r²SCAN+rVV10 gives a Ti atom (bonded to 4 F, and to Mo of the surface) of intact adsorbed TiF4 on pristine molybdenum (110) substrate (θ = 0.89 nm⁻²) a shortest bond length Ti-F of 1.77 Å, a longest bond length Ti-F of 1.95 Å, a bond length Ti-Mo (to the surface) of 2.65 Å and a height above the adsorbate-free surface's top heavy atom of 2.3 Å.